Calculated properties

crystal; case; functional; remark; result
amorphous HfO2 with 6.7 OH per nm²; C atom (bonded to 3 H and Al) of intact adsorbed AlMeCl2, coverage 0.84 per nm²; PBEsol ΔSCF on r2SCAN+rVV10 geometries; "not checked against measurements; one small patch, and a learned potential made the glass; partly dissociated, with a bond stretched by over 18%"; core-level C 1s binding-energy shift (relative to C bonded to 3 H and Al in gaseous AlMeCl2) -2.85 eV
dehydrated amorphous SiO2 with strained, exposed Si sites and 1.4 free OH/nm²; "C atom (bonded to H, 2 C and Hf; one of 10 alike) of intact adsorbed HfCp2Me2, adsorbed at an areal density of 0.69/nm²"; HSE06 ΔSCF on r2SCAN+rVV10 geometries; "not checked against measurements; one small patch, and a learned potential made the glass; the surface is metastable, as it has a lower form; partly dissociated, with a bond stretched by over 18%; at best metastable, as a reacted form is lower"; core-level C 1s binding-energy shift (relative to C bonded to H, 2 C and Hf in gaseous HfCp2Me2) 1.34 eV
Si(100)-(2×1), with one F on each dimer atom; "C atom (in C4F5; bonded to 2 C and F) of reacted hexafluorobutadiene (split into C4F5 (on Si) and F (on Si)), coverage 0.85 per nm²"; HSE06 ΔSCF on r2SCAN+rVV10 geometries; "not checked against measurements; other products may be lower"; core-level C 1s binding-energy shift (relative to C bonded to 2 C and F in gaseous C4F6) -1.02 eV
amorphous Si3N4 surface with F and NH densities of 4.3 and 4.3 nm⁻², respectively; "C atom (bonded to H, N and C; one of 2 alike) of intact adsorbed pyridine, adsorbed at an areal density of 0.86/nm²"; HSE06 ΔSCF on r2SCAN+rVV10 geometries; "not checked against measurements; one small patch, and a learned potential made the glass; the surface is metastable, as it has a lower form; less sure, as electrons probably drifted into a level that the hole pulls down"; core-level C 1s binding-energy shift (relative to C bonded to H, N and C in gaseous pyridine) 0.54 eV
hydroxylated α-Al2O3 (0001) facet with bridge-bonded OH at a surface concentration of 15.3/nm²; "C atom (in CH3AlClO3; bonded to 2 H, O and Al) of the adsorbed product of the step O-AlMeCl* + O3 → O-AlCl(CH2-OOOH)* (earlier: AlMe2Cl monomer binds at O-H and loses Me as CH4), adsorbed at an areal density of 0.73/nm²"; PBEsol ΔSCF on r2SCAN+rVV10 geometries; "not checked against measurements; the product may have lower forms"; core-level C 1s binding-energy shift (relative to C bonded to 3 H and Al in gaseous AlMe2Cl) -1.00 eV